First-principles data

When Bi₂ILaTe₄ [R3m, #160] is calculated with HSE06 with spin-orbit coupling, the Rashba parameter at the conduction band minimum (HSE06) is 3.32 eV Å, the HSE06-calculated overall uniaxial share of spin polarisation at the conduction band edge is 50 %, the HSE06 lowest direct band gap minus fundamental band gap, both including spin–orbit coupling is 0.00 eV, the overall single-axis fraction of the VBM spin texture (HSE06) is 50 % and the valley splitting Δ_v of the valence band edge at the HSE06 level is 0.000 meV.